formula & symmetry & case & method & remark & result \\
\hline
an adatom of Cu on free-standing monolayer 1T-SnS2 & - & - & r²SCAN+rVV10 & not checked against measurements & E_form (neutral, fcc Cu reference) 0.93 eV \\
Si40C44H60 model of a-SiC:H at 42 at% H & - & reaction Si-Si + H2O → Si-OH + H-Si of one molecule with one Si-Si bond, for cleavage of one typical 2.31 Å bond between the Si under attack (bound to 1 H, 2 C, 1 Si) and the departing Si (bound to 2 C, 2 Si, at 103°, 113° and 114° to that bond) & transition-state theory on r²SCAN+rVV10 & not checked against measurements; the glass is a bond-switching model; other bonds change too; no tunnelling or back reaction & log10 of the frequency factor in s⁻¹ at 25 °C, zero-point term included 13.9; common logarithm of the rate constant in s⁻¹ at T = 400 °C, given a molecule neighboring the bond -6.8; reaction rate per bond at 400 °C in equilibrium with a gas reservoir at 1 bar (log10 of the value in s⁻¹) -12.0; log10 of the frequency factor in s⁻¹ at 400 °C, zero-point term included 12.7; common logarithm of the rate constant in s⁻¹ at T = 900 °C, given a molecule neighboring the bond 1.2; reaction rate per bond at 900 °C in equilibrium with a gas reservoir at 1 bar (log10 of the value in s⁻¹) -4.5 \\
rock-salt TiC & Fm-3m & Ru on Ti's site & RPBE & not checked against measurements & principal value of the isotropic elastic dipole tensor, P (positive = expansive) -2.1 eV \\
amorphous SiO2 surface with 1.4 free OH/nm² & - & etch step (*O)3Si(OH) + HF(g) + HF(g) → (*O)3SiF + HF(g) + H2O(g) (HF replacing OH, with a second HF as the proton's relay), reaction site: Si, initial bonds to O: 1.62, 1.63, 1.65 and 1.66 Å, bond broken: 1.62 Å, cell area: 1.45 nm² & rev-vdW-DF2//r²SCAN+rVV10 & r2SCAN+rVV10 missed its lab check on barriers; a higher saddle may lie on the way; one patch of a glass that a learned potential made; one site of one small amorphous model; the surface is metastable, as it has a lower form & reaction barrier measured from the adsorbed initial state 1.01 eV; transition-state energy relative to the separated reactants -0.30 eV; activation energy of the reverse reaction starting from the adsorbed products 0.52 eV; largest forward energy span between any two states of the reaction profile, including desorption 1.01 eV \\
Si(100)-(2×1), with one OH and one H on each dimer, and every OH on the same side of the row & - & reaction Si-H* + MoO2Cl2 → Si-(MoO2Cl2·H)*, 1.18 nm² cell & optB88-vdW//r²SCAN+rVV10 & not checked against measurements & energy of the adsorbed products relative to the separated reactants -0.85 eV \\
CH2CCH adsorbed on Rh(211) & - & - & rev-vdW-DF2 & this method missed its lab check & formation energy (reference species: CH4(g), H2(g)) 2.27 eV \\
clean (110) facet of W & - & reaction HfCp(NMe2)3 → Hf(C5H5)(NMe2)2* + NMe2* (HfCp(NMe2)3 = (cyclopentadienyl)tris(dimethylamido)hafnium) at a full inhibitor layer of trimethoxy(phenyl)silane (bound by SiPh(OMe)3 → SiC9H13O3* + ½ H2; 1.3 per nm²), 1.48 nm² supercell, gas pressure 10 Pa & transition-state theory on optB88-vdW//r²SCAN+rVV10 & not checked against measurements; from a constrained structure, not a true saddle; with estimated vibrations & decadic logarithm of the rate coefficient in s⁻¹ for reaction out of the adsorbed state at 250 °C -26.6 \\
a-Al2SiO5 & - & reaction Si-O + H2O → Si-OH + H-O of one molecule with one Si-O bond, for one representative 1.6 Å Si–O bond, attacked Si coordinated by 4 O, leaving O by 2 Si, Si–O–Si angle 137° & rev-vdW-DF2 on r²SCAN+rVV10 geometries & barely checked against measurements; a learned potential made the glass; other bonds change too; probably about 0.2 eV too low, to judge by coupled cluster on molecules; the search is unsure in glasses with a metal; includes the molecule's move from another atom, where it may react more easily; the attacked bond doesn't fully break; a higher saddle may lie on the way & barrier height from the molecule's lowest-energy configuration adjacent to the bond 2.09 eV \\